{"compound": "a-InGaZnO (In:Ga:Zn = 3:1:2)", "system": "O atom (bonded to 3 In and 1 Ga; 3.36 Å from the defect) at interstitial H (charge -1; as a hydroxyl; nearest metals Zn at 2.5 Å, Ga at 2.6 Å, Zn at 2.6 Å, Zn at 2.6 Å and In at 2.7 Å)", "method": "HSE06 on r2SCAN geometries", "remark": "such values missed their lab check; a learned potential made the glass; it may ionize in a larger cell; metals trap two of the electrons, and in HSE06 such forms are almost never as stable as charge +1; includes a lasting rearrangement of the glass", "¹⁷O quadrupolar coupling constant C_Q [MHz]": 2.82}
{"compound": "amorphous Ga2O3", "system": "O atom (bonded to 3 Ga at 1.82 to 1.97 Å), defect-free, quenched sample 2", "method": "HSE06 on r2SCAN geometries", "remark": "such values missed their lab check; a learned potential made the glass", "¹⁷O quadrupolar coupling constant C_Q [MHz]": 6.45}
{"compound": "fluorinated monoclinic HfO2(-111), with 18.3 F per nm²", "system": "surface Hf atom (bonded to 4 F and 4 O; 2.2 Å below the adsorbate-free surface's top heavy atom) beside intact adsorbed hexafluoroacetylacetone (enol), coverage 0.76 per nm²", "method": "r2SCAN ΔSCF on r2SCAN+rVV10 geometries", "remark": "its lab check passed, but had no case like this; the surface is metastable, as it has a lower form; its calibration, in a metal, may not carry over; a bond of the surface opens; less sure for a transition metal in a compound", "Hf 4f7/2 core-electron binding energy (CEBE) from the adsorbate-free substrate's vacuum level on a scale anchored to one measured line [eV]": 24.91}
{"compound": "the aqueous equilibrium [MoO2Cl2(OH)(H2O)]⁻ ⇌ [MoO3Cl2(H2O)]²⁻ + H⁺", "method": "r2SCAN-D4/SMD//B3LYP-D4 with 12 explicit outer waters", "remark": "the same calculation in ωB97M-V/SMD missed its lab check; the method's mean absolute error on like measurements is 2.6 log units", "acidity constant pK_a at 25 °C": 0.2}
{"compound": "gas-phase dissociative ionization e⁻ + FeCpCl → FeCl + Cp⁺ + 2 e⁻", "method": "B2GP-PLYP-D3(BJ)//ωB97X-D3(BJ)", "remark": "not checked against measurements; a ground state's spin is unsure", "0 K thermochemical limit for the reaction [eV]": 11.96}
{"compound": "Co(iPr-dad)2 adsorbed on Al/Co-terminated CoAl(110)", "system": "iPr-dad: 1,4-diisopropyl-1,4-diazabutadiene", "method": "detailed balance with unit sticking on r2SCAN+rVV10//rev-vdW-DF2", "remark": "the same calculation in rev-vdW-DF2 missed its lab check on binding energies; the energy of spin polarization is rev-vdW-DF2's; the slab's lower magnetic state isn't used", "log10 k_des (s⁻¹) at 200 °C": 1.0, "log10 k_des (s⁻¹) at 300 °C": 4.8, "log10 k_des (s⁻¹) at 400 °C": 7.5}
{"compound": "TiPdGe", "space_group": "P6̄2m, No. 189", "system": "r2SCAN structure", "method": "r²SCAN", "ballistic conductance per unit area across the (0001) plane [×10¹⁵ S/m²]": 0.159, "ballistic conductance per unit area across the (101̄0) plane [×10¹⁵ S/m²]": 0.120, "ballistic conductance per unit area across the (112̄0) plane [×10¹⁵ S/m²]": 0.123, "ballistic conductance per unit area across the (101̄1) plane [×10¹⁵ S/m²]": 0.153}
{"compound": "Si(nPr)(OMe)3 adsorbed on bare W(110)", "system": "coverage 0.67 per nm², reacted: split into SiC5H13O2 (on W) and CH3O (on W), 1 Si-O bond opened", "method": "vdW-DF2", "remark": "the same calculation in r2SCAN+rVV10 missed its lab check; other products may be lower", "reactive adsorption energy E_ads vs. gas-phase adsorbate (more negative = stronger binding) [eV]": -1.63}
{"compound": "organosilicate glass (SiCOH) with CH2 as a quarter of its bridges (modelled as Si32C16O48H32)", "system": "reaction Si-O + H2O → Si-OH + H-O of one molecule with one Si-O bond, at one 1.63 Å bond picked as typical, with the attacked Si bonded to 2 O and 2 C, and the leaving O to 2 Si at an angle of 145° to the bond", "method": "PBE0-D3(BJ) on r2SCAN+rVV10 geometries", "remark": "the glass is a bond-switching model", "theoretical Γ-point band gap of the cell before the molecule is introduced [eV]": 7.17, "theoretical zone-centre energy gap of the cell before the neighbouring molecule reacts [eV]": 7.24, "theoretical HOMO–LUMO gap of the transition-state cell at Γ [eV]": 6.98, "theoretical cell bandgap at the Γ point after the reaction [eV]": 7.29}
{"compound": "aqueous conversion of [Ru(OH)4(H2O)2]⁻ (octahedral, doublet) to [Ru(OH)4]⁻ (square planar, quartet)", "system": "balanced by liquid water", "method": "PBE0-D3(BJ)/SMD//B3LYP-D4 with no outer waters", "remark": "not checked against measurements", "standard free energy change ΔG° at 25 °C [kJ/mol]": -31.8}
{"compound": "low-density amorphous InGaZnO₄ (4.75 g/cm³) with one O atom replaced by N", "system": "at an O site originally bonded to Ga at 1.83 Å, Ga at 1.85 Å, Zn at 1.90 Å", "method": "HISS", "remark": "a learned potential made the glass; not checked against measurements, and a related check on crystals missed; a single hole may be bound too weakly; one site in one model; includes a lasting rearrangement of the glass", "transition level ε(0/+1) measured down from the CBM [eV]": 2.03, "transition level ε(0/+1) measured from the VBM [eV]": 1.43}
{"compound": "reaction MoCp(CO)2(NO)* + O* → Mo(CO)2(NO)* + cyclo[CH(O)CHCHCHCH]* on Mo(110)", "method": "optB88-vdW//rev-vdW-DF2", "remark": "this method puts whole depositions too far uphill", "reaction energy relative to isolated adsorbed species, without coadsorbate interactions [eV]": 1.96}
{"compound": "the reaction RuSi(s) + SiH2I2(g) → 1/2 Ru2Si3(s) + 1/2 SiI4(g) + H2(g)", "method": "optB88-vdW//rev-vdW-DF2", "remark": "not checked against measurements", "ΔE_elec of reaction [eV]": -0.41, "thermodynamic driving force as ΔG of reaction at 200 °C, each gas at 1 bar [eV]": -0.57, "thermodynamic driving force as ΔG of reaction at 300 °C, each gas at 1 bar [eV]": -0.60, "thermodynamic driving force as ΔG of reaction at 400 °C, each gas at 1 bar [eV]": -0.63}
{"compound": "H-free amorphous silicon oxycarbide with 9 at.% C (Si₄₂C₁₀O₆₄ model)", "system": "one HCl molecule, at one cell's bottleneck, in a ring of 9 Si and 9 O atoms, centred 2.43 Å from the nearest atom of the undisturbed glass, closest contact H to O 2.16 Å", "method": "r2SCAN on r2SCAN+rVV10 geometries", "remark": "not checked against measurements; the glass is a bond-switching model; for the intact gas, which may also react with the glass; the top is approximate, as no saddle converged", "energy barrier for permeation from the gas phase to the highest saddle point on the most favourable path through the glass [eV]": 0.86, "diffusion activation energy E_D (maximum along the most favourable pathway through the glass, measured from the most stable site) [eV]": 1.17}
{"compound": "interstitial H near the interface of SiO2 on the polar faces of 4H-SiC", "system": "1.6 Å into the amorphous SiO2 from interface 1, the Si face, (0001), of 4H-SiC against SiO2, bonded to 1 O at charge +1, bonded to 1 Si at charge -1", "method": "HSE06", "remark": "one site in one model; a metastable level; the H stays a proton, with its electrons on the stack's own atoms; its depth differs with its charge; this method missed its lab check", "Fermi level above the 4H-SiC VBM at which charge states 0 and -1 have equal formation energy [eV]": 1.82, "depth of the 0/-1 charge transition level below the conduction band edge of 4H-SiC [eV]": 1.32, "ε(0/-1) − E_VBM, a-SiO₂ [eV]": 4.07, "(0/-1) charge transition level below the CBM of amorphous SiO₂ [eV]": 3.41}
{"compound": "tetragonal PbTiO3", "space_group": "P4mm", "system": "Mg on Pb's site, with the pure elements as reservoirs", "method": "rev-vdW-DF2 with HSE06 band edges", "remark": "not checked against measurements", "E_form (E_F at midgap) [eV]": -2.15, "equilibrium charge state for a mid-gap Fermi level [e]": 0.00}
{"compound": "SiH₂Cl₂/NiSi(111) (Ni/Si termination, Cp precoverage 1.9 nm⁻²)", "system": "1.54 nm² cell", "method": "RPBE//rev-vdW-DF2", "remark": "the same calculation in rev-vdW-DF2 missed its lab check on clean surfaces; an adsorbed state may be short-lived; the clean surface's cell may differ in width", "ΔΔE_ads vs. clean surface (positive = weaker binding) [eV]": 0.00}
{"compound": "solid Re2(CO)10", "system": "molecular crystal, space group C2/c, 2 formula units per primitive cell", "method": "PBE0-D4//rev-vdW-DF2", "remark": "the same calculation in rev-vdW-DF2 missed its lab check on differences between like compounds; melting and decomposition are ignored; this method overstates metal-organics' vapor pressures, on average over tenfold", "log10 vapour pressure (Pa) at -25 °C": -3.6, "log10 vapour pressure (Pa) at 25 °C": -0.2, "log10 vapour pressure (Pa) at 75 °C": 2.3, "temperature at which the vapour pressure of the solid reaches 1 Torr [K]": 345}
{"compound": "chlorine–antimony neutral-atom pair in isolation", "system": "lowest electronic state found, positive if the Sb end is positive", "method": "scalar-relativistic r2SCAN", "μ(R = 0.6 Å) [D]": -1.58, "μ(R = 0.7 Å) [D]": -1.14, "μ(R = 0.8 Å) [D]": -0.56, "μ(R = 0.9 Å) [D]": -0.82, "μ(R = 1 Å) [D]": -1.43, "μ(R = 1.1 Å) [D]": -2.04}
{"compound": "reaction Ti(N(CH3)2)* + H* → Ti* + HN(CH3)2* on Al-terminated Al3Ti(110)", "method": "r2SCAN+rVV10//rev-vdW-DF2", "remark": "the same calculation in rev-vdW-DF2 missed its lab check; the program warned about an electronic state; may include the slab's own magnetism; a lower minimum lies just before the saddle", "reaction barrier referenced to the separately adsorbed reactants [eV]": 1.54}
{"compound": "interstitial H atom in the vicinity of the a-Al₂O₃/a-SiO₂ interface", "system": "4.9 Å into the amorphous Al2O3 from interface 2, bonded to 1 O at charge +1, bonded to 2 Al at charge -1", "method": "HSE06", "remark": "one site in one model; a metastable level; includes a wider rearrangement of the stack; the H stays a proton, with its electrons on the stack's own atoms; not converged with the cell's size; this method missed its lab check; includes rebonding", "ΔQ (0/-1) [amu^½ Å]": 17.2}
{"compound": "wurtzite GaN with Mg on 4.17% of the cation sites and Ge on 4.17% of the cation sites", "system": "stress-free, one quasi-random Ga44Mg2Ge2N48 cell", "method": "HSE06", "remark": "not checked against measurements", "thickness-mode electromechanical coupling coefficient kt² [%]": 1.7}
{"compound": "gaseous methoxo(methyl)bis(methylcyclopentadienyl)hafnium (Hf(MeCp)2Me(OMe))", "system": "C atom (bonded to 3 H and C; one of 2 alike), isolated molecule", "method": "PBEsol ΔSCF on r2SCAN+rVV10 geometries", "remark": "its lab check passed, but lacked some of these elements", "C 1s core ionization energy (vacuum-level reference, calibrated using one measured peak) [eV]": 290.45, "C 1s XPS peak shift in binding energy, referenced to C with 4 bonded H neighbours in CH₄ vapour [eV]": -0.39}
{"compound": "decomposition of surface-bound CH₃CO to surface-bound CH₂CO and hydrogen adatom on Ir(111)", "method": "harmonic transition-state theory on optB88-vdW//rev-vdW-DF2", "remark": "the same calculation in rev-vdW-DF2 missed its lab check on barriers", "base-10 logarithm of the forward reaction rate constant in s⁻¹ at 200 °C": 1.8, "base-10 logarithm of the forward reaction rate constant in s⁻¹ at 300 °C": 3.5, "base-10 logarithm of the forward reaction rate constant in s⁻¹ at 400 °C": 4.8, "log10 k_b (s⁻¹ per site, unit coverages) at 300 °C": 6.4}
{"compound": "Si-I", "system": "fluorine–oxygen defect pair (Fᵢ–Oᵢ), charge 0, spin 1/2, about Cs symmetry, nucleus: Si with 4 Si at 2.35 to 2.37 Å, 3.16 Å from the atom with the most spin, mean of 2 alike", "method": "HSE06", "remark": "this charge is never the stable one; the isotropic part lacks core polarization", "²⁹Si Fermi contact term [MHz]": -39.0, "silicon-29 dipolar hyperfine coupling constant (A∥ − A_iso)/2 [MHz]": 1.52}
{"compound": "gas-phase reaction CoCp(CO)2 + Si(NH2)4 → Co(NHSi(NH2)3)(CO)2 + CpH", "system": "second reactant: a molecular model of an amino group; surface modeled: silicon nitride", "method": "PW6B95-D3(BJ)//ωB97X-D3(BJ)", "remark": "not checked against measurements; another of the model's groups binds in the highest saddle, which may lie too low", "ΔH‡(298 K) relative to separated reactants on the singlet surface [kJ/mol]": 134.6}
{"compound": "B-substituted AlN in the layered hexagonal phase, kept flat, with B at 8.33% cation-site occupancy", "system": "stress-free, one quasi-random Al44B4N48 cell", "method": "PBEsol", "remark": "not checked against measurements", "ΔE relative to wurtzite [meV per formula unit]": 243.8}
{"compound": "clean molybdenum (110) versus OH-terminated amorphous Ta₂O₅ (4.7 OH/nm²)", "system": "initial uptake of MoCl5 after the inhibitor 3-hexyne (100 Pa; a full layer wherever it stays), precursor at 10 Pa", "method": "transition-state theory on optB88-vdW//r2SCAN+rVV10 (no better than guessing on published processes)", "remark": "r2SCAN+rVV10 missed its lab check on sticking probabilities; first steps on ideal surfaces, not a film's selectivity; one patch of a glass that a learned potential made; the slab has a lower form; this approach missed its lab check on selectivity; uptake on Mo(110) is rough; uptake on Ta2O5 may be too high", "log10 of the ratio of the uptake rate on Mo(110) to that on Ta₂O₅ at 250 °C": -0.8}
{"compound": "gaseous dicarbonyl(cyclopentadienyl)cobalt (CoCp(CO)2)", "system": "C atom (bonded to H, 2 C and Co; one of 5 alike), isolated molecule", "method": "r2SCAN+rVV10", "internuclear distance of the carbon-hydrogen bond [Å]": 1.08, "shortest C–C bond length [Å]": 1.40, "longest C-C bond distance [Å]": 1.44, "internuclear distance of the carbon-cobalt bond [Å]": 2.09}
{"compound": "Zr-doped Pca21 HfO₂, 50% of cation sites, with (100)-layered dopants occupying adjacent cation planes in sequence", "system": "stress-free, Hf16Zr16O64 cell", "method": "r²SCAN", "a-axis lattice parameter [Å]": 5.267, "b-axis lattice constant [Å]": 5.050, "cell parameter c [Å]": 5.078}
{"compound": "α-Al2O3", "space_group": "R-3c", "system": "Si on Al's site next to a vacancy of O, charge 0, spin 1/2, about C1 symmetry, nucleus: O with 4 Al at 1.83 to 2.02 Å, 4.35 Å from the atom with the most spin", "method": "HSE06", "remark": "this charge is never the stable one", "a_iso(¹⁷O) [MHz]": -85.6, "A_dip(¹⁷O) (A∥ = A_iso + 2A_dip) [MHz]": -7.72, "¹⁷O quadrupolar coupling constant C_Q [MHz]": 2.34, "asymmetry parameter of the electric-field-gradient (EFG) tensor": 0.49, "Voronoi spin population of the atom [electrons]": 0.057, "l = 0 projected spin population in the atom's PAW sphere [electrons]": 0.009}
{"compound": "gaseous CH3C(O)CHC(CH2)OH", "method": "ωB97M-V//ωB97X-D3(BJ)", "remark": "not checked against measurements", "adiabatic ionisation potential (AIP) for forming the rearranged cation [eV]": 8.38}